transition-state theory on r2SCAN+rVV10 predicts that the reaction O-[C6H11]* + Ru(EtCp)2 → O-Ru(EtCp)* + [C6H11]EtCp (Ru(EtCp)2 = bis(ethylcyclopentadienyl)ruthenium) at a full inhibitor layer of 3-hexyne (bound by hexyne + H* → C6H11*; 3.0 per nm²), less one molecule per cell, on hydroxylated m-ZrO2(-111), bridging OH coverage 4.5 nm⁻² (cell footprint 1.33 nm², gas pressure set to 10 Pa) (remark: not checked against measurements; from a constrained structure, not a true saddle; other bonds change too; the reference layer relaxed to a lower form; the separated products may be too high; with estimated vibrations) has a log10 of net reaction events per site per second at 150 °C, disregarding competing reactions of -33.2, a log10 of net reaction events per site per second at 250 °C, disregarding competing reactions of -27.2 and a log10 of net reaction events per site per second at 350 °C, disregarding competing reactions of -23.1.
rev-vdW-DF2 predicts that the splitting of surface-bound Si2H6 into 2 surface-bound SiH3 fragments on iridium(111) with a pre-existing silicon coverage of 7.8 atoms per nm² (1.03 nm² of surface per periodic cell) (remark: not checked against measurements) has an energy of reaction with all species adsorbed separately of -1.28 eV.
HSE06 on r2SCAN geometries predicts that an In atom (bonded to 5 O at 2.06 to 2.45 Å) in amorphous InGaZnO4 (cooled at 3 K/ps) (defect-free, quenched sample 4) (remark: such values missed their lab check, which had only other elements; a learned potential made the glass) has a ¹¹⁵In quadrupolar coupling constant C_Q of 312 MHz.
DD-PBE0 on HSE06 geometries predicts that a C-on-O substitution (C_O) in HfZrO4 (Pc, #7) (polar orthorhombic phase, Hf and Zr in alternate (001) planes, charge +3, spin 1/2, on the O site with 2 Hf and 2 Zr at a mean 2.19 Å, about C1 symmetry, nucleus: Hf with 7 O at 2.04 to 2.27 Å, 4.8 Å from the atom with the most spin) has an atomic spin population (Voronoi partitioning) of 0.004 electrons.
RPBE gives S substituting for Si at the coincidence interface of B20 CoSi(001) with Ta-terminated WC-type TaN(0001) (one solute atom per 1.54 nm², matched at 8:21 surface cells, rotated by 0°, TaN strained by -0.5% and -1.5%) (remark: the same calculation in r2SCAN missed its lab check; an idealized interface, with no sites tried inside the TaN; the interface was relaxed in a higher electronic state; the host has moments that may be an artifact; the conductor would break within itself first) a change in Griffith work of interfacial separation per solute atom (Rice-Wang, negative if embrittling), solute on the CoSi fracture surface of -0.63 eV.
r2SCAN predicts that Au on Hf's site in monoclinic HfO2 (P21/c) (net spin 1 μB at charge 0 and 0 μB at charge -1) (remark: one charge is never the lowest (negative U)) has a configuration coordinate displacement ΔQ for the 0/-1 transition of 3.09 amu^½ Å and a maximum atomic displacement between charge states 0 and -1 of 0.22 Å.
RPBE at r2SCAN's lattice predicts that C on Si's site next to interstitial Cu in alpha-quartz SiO2 (P3221) (charge +2, C1 symmetry) has an average C–O bond length over 3 bonds to the defect C of 1.297 Å.
transition-state theory on r2SCAN+rVV10 gives an individual Cu ad-atom on Cu(100) whose topmost layer has one in four atoms replaced by Ag (remark: not checked against measurements; the added element's arrangement is assumed) a surface-diffusion hop rate per path, lowest-barrier direction, 25 °C of 63 s⁻¹, a surface-diffusion hop rate per path, lowest-barrier direction, 100 °C of 9800 s⁻¹, a surface-diffusion hop rate per path, lowest-barrier direction, 250 °C of 3.1e+06 s⁻¹ and a surface-diffusion hop rate per path, lowest-barrier direction, 400 °C of 7.6e+07 s⁻¹.
harmonic transition-state theory on r2SCAN+rVV10//rev-vdW-DF2 predicts that the reaction Ru(Me-amd)2(CO)* → Ru(Me-amd)(CO)* + Me-amd* on Ru(10-11) (Me-amd: N,N'-dimethylacetamidinate) (remark: the same calculation in rev-vdW-DF2 missed its lab check on barriers) has a log₁₀ of the forward rate constant kf (s⁻¹) at 200 °C of 7.2, a log₁₀ of the forward rate constant kf (s⁻¹) at 300 °C of 8.4 and a log₁₀ of the forward rate constant kf (s⁻¹) at 400 °C of 9.3.
LAK ΔSCF on r2SCAN geometries predicts that an O atom (bonded to 1 Al at 1.84 Å and 2 Hf at 2.04 to 2.22 Å; bonded to the added Al; 2.0 Å into the monoclinic HfO2(010) from the electrode's outer plane) at Al on Ti's site (in the electrode's outer plane) in a stack of m-HfO2(010) with TiN(001) top and bottom electrodes and 3.7 additional O atoms per nm² (remark: atoms' shifts narrowly missed their lab check; one small model of the interface) has a XPS binding-energy shift of O 1s from the same atom's defect-free value of 0.28 eV.
r2SCAN+rVV10 gives the band of the skeletal bend at CH bonded to two C and Hf (mixed with the skeletal bend at Hf bonded to five C, two N and Si; bend of CH bonded to two C and Hf; 2 modes per cell) at the reacting site after the step Si-H* + HfCp(NMe2)3 → Si-Hf(C5H5)(NMe2)2* + HNMe2 on Si(100)-(2×1)-H phase with all dimers doubly occupied as H–Si–Si–H (cell covering 1.2 square nanometres) (remark: the product may have lower forms) an intensity-weighted centroid of the harmonic frequencies of 859 cm⁻¹.
HISS predicts that a Ca-on-Si substitution (Ca_Si) in 4H-SiC (P6_3mc, #186) (Si(k) site, total magnetization 1 μ_B (q = +1) and 2 μ_B (q = 0)) (remark: the spin is unsure; may be a broken-symmetry spin state; such values missed their lab check) has a PL FWHM (0 K, electron capture, initial charge +1) of 0.35 eV.
B2GP-PLYP-D3(BJ)//ωB97X-D3(BJ) gives the splitting of a free MoCl2Br molecule into neutral MoCl2 and Br fragments (remark: not checked against measurements) a bond dissociation energy (BDE) at 0 K of 3.43 eV.
r2SCAN-D4//ωB97X-D3(BJ) gives gaseous Co(iPr-amd) (name: (N,N'-diisopropylacetamidinato)cobalt) (remark: not checked against measurements) a vertical ionization energy of 5.97 eV, an adiabatic ionisation potential (AIP) of 5.73 eV and a VEA of 0.55 eV.
r2SCAN+rVV10 gives the reaction SiHCl2* → SiCl2* + H* (decomposition of an adsorbed fragment; the group's H moves to a surface Si atom that is three or more bonds from its site, and its Si atom bonds to a surface Ge atom that is two bonds from its site) at the two atoms of one dimer (Si-SiHCl2 and Si-H) on otherwise clean Si0.5Ge0.5(001)-2×1, strained to the lattice of Si (−2.0%) (2.36 nm² cell) (remark: one random arrangement of the alloy; the reference surface relaxed to a lower form) a d(H–Si) at the TS (bond formed) of 2.06 Å, a d(Si–Ge) at the TS (bond formed) of 2.51 Å, a transition-state interatomic distance of the Si–H bond broken in the reaction of 1.72 Å and a lower bound on ν_imag at the transition state of 312 cm⁻¹.
r2SCAN predicts that MoP (P-6m2, #187) (remark: not checked against measurements) has a ballistic conductance per cross-sectional area of the bulk crystal for [1-100] transport at 300 K of 0.593 ×10¹⁵ S/m².
r2SCAN on HSE06 geometries gives a Si-on-Hf antisite (Si_Hf) in HfSiO4 (I4_1/amd, #141) (charge +2, spin 1, about C1 symmetry, nucleus: Si with 5 O at 1.70 to 1.91 Å and 1 Si at 2.52 Å, part of the defect, 2.68 Å from the atom with the most spin) (remark: a lower, rearranged state exists; the isotropic part lacks core polarization) an isotropic hyperfine interaction with the ²⁹Si nucleus of 1.12 MHz and an anisotropic ²⁹Si hyperfine constant b (A∥ = a + 2b) of -0.21 MHz.
ωB97M-V/C-PCM//B3LYP-D4 gives OH⁻-mediated Si–O bond breaking with N(CH3)4⁺ participation in the SiO2 model compound Si(OH)F2-OSiH3 in water (microsolvated by 3 additional H2O, c(preassociated etchant) = 1 mol/L, associative path) (remark: this method missed its lab check; the change with temperature is unreliable) a log10 of the per-bond transition state theory rate in s⁻¹ at 80 °C with 1 M preformed etchant complex of 4.0.
r2SCAN+rVV10 gives the reaction Ga(CH3)2* + F* + CH4(g) → Ga(CH3)3* + HF(g) at a top Ga atom (originally bonded to 5 F) on GaF3(01-12) surface at its five-coordinated site (simulation cell with a 2.01 nm² cross-section parallel to the surface) (remark: not checked against measurements; a state may be metastable) a ΔE of ligand uptake of 2.20 eV.
DD-r2SCAN gives B on Al's site next to interstitial H in wurtzite AlN (P63mc) (in its lowest form at each charge) (remark: not checked against measurements) a lowest eigenvalue of the elastic dipole tensor in charge state -1, with the Fermi level at the VBM (positive for lattice expansion) of -10.4 eV, a middle of the three eigenvalues of the elastic dipole P, charge state q = -1, Fermi level pinned at the VBM, P > 0 for expansion of -3.2 eV and a maximum principal elastic dipole, charge -1, EF − E_VBM = 0 (positive for expansion) of 8.3 eV.
B2GP-PLYP-D3(BJ)//ωB97X-D3(BJ) gives electron-impact cracking of CoF(CO)2 gas to Co(CO)2⁺ + F + 2e⁻ (remark: not checked against measurements; spin-contaminated) a thermodynamic threshold energy at 0 K of 11.30 eV.
ωB97M-V//ωB97X-D3(BJ) gives gaseous GeH2(OMe2) (name: (dimethyl ether)dihydridogermanium) a proportion of Ge 4p character in the extra electron's orbital at the fragmented anion geometry of 99 % and an RMS radius of the excess-electron orbital in the fragmented anion of 2.0 Å.
r2SCAN+rVV10//rev-vdW-DF2 predicts that the reaction SiH3F* → SiH3* + F* on Si-terminated NiSi2(111) (remark: the same calculation in rev-vdW-DF2 missed its lab check) has an Ea from the adsorbed reactant of 0.93 eV and a saddle-point energy with respect to the gaseous reactant of 0.68 eV.
r2SCAN predicts that Ga at the coincidence interface of Cu(111) with Ru(0001) (one solute atom per 0.72 nm², matched at 13:12 surface cells, rotated by 16.1°, Ru strained by -2.7% and -2.7%) (remark: this method missed its lab check; an idealized interface, with no sites tried inside the Ru; the conductor would break within itself first) has a Rice-Wang ΔW_sep per solute, solute retained on the cleaved Ru surface (< 0 embrittling) of 0.14 eV and a change in work of separation per unit area (solute on the Ru fracture surface) of 0.03 J/m².
HSE06 predicts that C14 ScOs2 (r2SCAN-relaxed structure) has an average Fermi velocity of 4.02 ×10⁵ m/s.
PBE0-D3(BJ) gives the gas-phase reaction InCl2(OEt) → InCl2(OH) + C2H4 (remark: not checked against measurements) an enthalpy of activation at 298 K (one step) of 236.5 kJ/mol and a one-step entropy change on activation at 298 K and 1 bar of 4 J/(mol K).
ωB97M-V//r2SCAN+rVV10 gives the reaction Sn* + 4 F* + CH4(g) → Sn vacancy + SnF3(CH3)(g) + HF(g) at a top Sn atom (originally bonded to 6 F) on SnF4(001) (1.65 nm² cell) (remark: r2SCAN+rVV10 missed its lab check on which materials etch) an overall reaction energy, normalised to the number of atoms removed of 4.50 eV.
PBE0-D3(BJ) gives gaseous SbCl3(CO) a magnitude of the dipole moment of 2.89 D, a highest occupied molecular orbital eigenvalue, ε_HOMO of -8.49 eV, a computed energy difference between the LUMO and the HOMO of 6.52 eV, a zero-point vibrational correction of 24.6 kJ/mol, a standard molar entropy at 298 K of 428 J/(mol K) and a harmonic frequency of the strongest IR band of 356 cm⁻¹.
PBEsol+SOC + Boltzmann transport gives fluorite PtAl2(110) with a flat, clean surface (primitive 2D unit cell of the surface) (remark: the same calculation in r2SCAN missed its lab check on pure metals) a 1 - p (0 for a specular surface) of 0.344, an excess resistivity × film thickness per surface, thick-film limit, mean over current directions of 5.31 μΩ cm nm, a thickness-normalized surface resistivity contribution, Δρ·t per surface, thick film, [1-10] current direction of 3.94 μΩ cm nm, a thickness-normalized surface resistivity contribution, Δρ·t per surface, thick film, [001] current direction of 6.66 μΩ cm nm, a non-specularity 1 − p of electron scattering, unrelaxed geometry (0 if specular) of 0.280 and a (ρ_film − ρ0)·t/2 for a thick film with two identical, totally diffuse surfaces of 15.44 μΩ cm nm.
r2SCAN predicts that interstitial H near the interface of SiO2 on the polar faces of GaN (3.9 Å into the amorphous SiO2 from interface 2, the N face, (000-1), of GaN against SiO2, bonded to 1 O at charge +1, bonded to 1 Ga at charge -1, Fermi level at the VBM of GaN, against H2 molecules) (remark: one site in one model; not checked against measurements) has an E^f (q = +1) of -2.30 eV.
optB88-vdW//rev-vdW-DF2 predicts that NH2 adlayer on the Al/Ir-terminated IrAl(110) surface (1.02 nm² of surface per periodic cell) (remark: not checked against measurements; the surface itself rearranges) has a mean energy of formation per adsorbate from NH3(g) and H2(g) at 11.7 per nm² of -0.14 eV, a mean energy of formation per adsorbate from NH3(g) and H2(g) at 13.7 per nm² of -0.01 eV and a mean energy of formation per adsorbate from NH3(g) and H2(g) at 15.6 per nm² of 0.11 eV.
scalar-relativistic Hartree-Fock gives an isolated pair of neutral Si and Mo atoms (lowest electronic state found, relative to the separate atoms) (remark: not checked against measurements) a two-body interaction energy at 0.2 Å separation of 10759.2 eV, a two-body interaction energy at 0.25 Å separation of 6593.6 eV, a two-body interaction energy at 0.3 Å separation of 4309.0 eV, a two-body interaction energy at 0.35 Å separation of 2983.3 eV, a two-body interaction energy at 0.4 Å separation of 2154.5 eV and a two-body interaction energy at 0.45 Å separation of 1561.1 eV.